{"formula": "KAuCl2", "sg": "P63/mmc", "case": "(11-20) surface, 9.9 Å film", "xc": "WC", "calculated band gap [eV]": 3.66}
{"formula": "Mg1 P1 Sn1", "case": "thin (10-11)-oriented layer, about 8 Å thick, orientation given in the ordered crystal's axes, with lead in place of the outermost tin", "xc": "LDA", "work function Φ [eV]": 4.19}